First-principles data

dehydrated amorphous SiO₂ with strained, exposed Si sites and 1.4 free OH/nm², Ta atom (in C8H24N4Ta; bonded to 4 N, and to O of the surface) of reacted Ta(NMe2)5 (split into C8H24N4Ta (on O) and C2H6N (on Si)), areal coverage of 0.69 per square nanometer; PBEsol ΔSCF on r²SCAN+rVV10 geometries (remark: not checked against measurements; one small patch, and a learned potential made the glass; the surface is metastable, as it has a lower form; other products may be lower; less sure for a transition metal in a compound); core-level Ta 4f7/2 binding-energy shift (relative to Ta bonded to 5 N in gaseous Ta(NMe2)5) 0.79 eV
gaseous tantalum pentabromide (TaBr5), Ta atom (bonded to 5 Br), molecule in isolation; r²SCAN ΔSCF on r²SCAN+rVV10 geometries (remark: its lab check passed, but lacked some of these elements; less sure for a transition metal in a compound); core-level Ta 4f7/2 binding-energy shift (relative to Ta bonded to 5 Cl in gaseous TaCl5) -0.69 eV; initial-state part of the Ta 4f7/2 shift (relative to Ta bonded to 5 Cl in gaseous TaCl5) -0.26 eV; final-state (screening) part of the Ta 4f7/2 shift (relative to Ta bonded to 5 Cl in gaseous TaCl5) -0.43 eV
TaN(100) (cubic, clean, distorted), surface Ta atom (bonded to 5 N, and to F of the adsorbate; 0.5 Å below the adsorbate-free surface's top heavy atom; one of 3 alike) beside reacted ClF3 (split into Cl (on Ta) and 3 × F (on Ta)), areal coverage of 0.65 per square nanometer; RPBE ΔSCF on r²SCAN+rVV10 geometries (remark: its lab check passed, but had no case like this; the thin slab distorts; the surface is metastable, as it has a lower form; the slab is probably too thin, so it may be 0.4 eV off; other products may be lower); core-level Ta 4f7/2 binding-energy shift (relative to the substrate's own line) 0.26 eV
adsorbate-free Si(100) with buckled Si-Si dimers in a p(2×2) arrangement, Ta atom (in Cl4Ta; bonded to 4 Cl, and to Si of the surface) of reacted TaCl5 (split into Cl4Ta (on Si) and Cl (on Si)), areal coverage of 0.85 per square nanometer; PBEsol ΔSCF on r²SCAN+rVV10 geometries (remark: not checked against measurements; other products may be lower; less sure, as electrons probably drifted into a level that the hole pulls down; less sure for a transition metal in a compound); core-level Ta 4f7/2 binding-energy shift (relative to Ta bonded to 5 Cl in gaseous TaCl5) -3.59 eV
bare CoSi2(111), ending in a Si-Co-Si trilayer, Ta atom (in C8H24N4Ta; bonded to 4 N, and to Co and Si of the surface) of reacted Ta(NMe2)5 (split into C8H24N4Ta (on Co and Si) and C2H6N (on Si)), coverage 0.91 per nm²; r²SCAN ΔSCF on r²SCAN+rVV10 geometries (remark: not checked against measurements; other products may be lower; less sure for a transition metal in a compound); core-level Ta 4f7/2 binding-energy shift (relative to Ta bonded to 5 N in gaseous Ta(NMe2)5, after adding the adsorbate-free surface's work function) 0.14 eV; initial-state part of the Ta 4f7/2 shift (relative to Ta bonded to 5 N in gaseous Ta(NMe2)5, after adding the adsorbate-free surface's work function) 2.84 eV; final-state (screening) part of the Ta 4f7/2 shift (relative to Ta bonded to 5 N in gaseous Ta(NMe2)5, after adding the adsorbate-free surface's work function) -2.70 eV
gaseous (tert-butylimido)tris(diethylamido)tantalum (Ta(NtBu)(NEt2)3), Ta atom (bonded to 4 N), molecule in isolation; r²SCAN ΔSCF on r²SCAN+rVV10 geometries (remark: its lab check passed, but lacked some of these elements; less sure for a transition metal in a compound); core-level Ta 4f7/2 binding-energy shift (relative to Ta bonded to 5 Cl in gaseous TaCl5) -5.01 eV; initial-state part of the Ta 4f7/2 shift (relative to Ta bonded to 5 Cl in gaseous TaCl5) -4.73 eV; final-state (screening) part of the Ta 4f7/2 shift (relative to Ta bonded to 5 Cl in gaseous TaCl5) -0.28 eV
H_fcc/Ru(0001) at θ_H = 1, Ta atom (in C10H31N5Ta, which has no bond to the surface; bonded to 5 N) of reacted Ta(NMe2)5 (turned into C10H31N5Ta (with H from the slab, with no bond to the surface)), areal coverage of 0.99 per square nanometer; r²SCAN ΔSCF on r²SCAN+rVV10 geometries (remark: not checked against measurements; other products may be lower; the hole is probably overscreened in this small cell; a charge-transfer final state, so the main line may lie higher; less sure for a transition metal in a compound); core-level Ta 4f7/2 binding-energy shift (relative to Ta bonded to 5 N in gaseous Ta(NMe2)5, after adding the adsorbate-free surface's work function) 0.71 eV; final-state (screening) part of the Ta 4f7/2 shift (relative to Ta bonded to 5 N in gaseous Ta(NMe2)5, after adding the adsorbate-free surface's work function) -2.37 eV
bare RuAl(110), Ta atom (bonded to 5 Cl, and to Al of the surface) of intact adsorbed TaCl5, coverage 1.00 per nm²; RPBE ΔSCF on r²SCAN+rVV10 geometries (remark: not checked against measurements; at best metastable, as a reacted form is lower; less sure for a transition metal in a compound); core-level Ta 4f7/2 binding-energy shift (relative to Ta bonded to 5 Cl in gaseous TaCl5, after adding the adsorbate-free surface's work function) -4.48 eV
gaseous pentaethoxotantalum (Ta(OEt)5), Ta atom (bonded to 5 O), molecule in isolation; RPBE ΔSCF on r²SCAN+rVV10 geometries (remark: its lab check passed, but lacked some of these elements; less sure for a transition metal in a compound); core-level Ta 4f7/2 binding-energy shift (relative to Ta bonded to 5 Cl in gaseous TaCl5) -2.62 eV
amorphous HfO₂ surface at a coverage of 6.7 OH per nm², Ta atom (bonded to 5 Cl, and to O of the surface) of intact adsorbed TaCl5, areal coverage of 0.84 per square nanometer; HSE06 ΔSCF on r²SCAN+rVV10 geometries (remark: not checked against measurements; one small patch, and a learned potential made the glass; a bond of the surface opens; less sure for a transition metal in a compound); core-level Ta 4f7/2 binding-energy shift (relative to Ta bonded to 5 Cl in gaseous TaCl5) -2.59 eV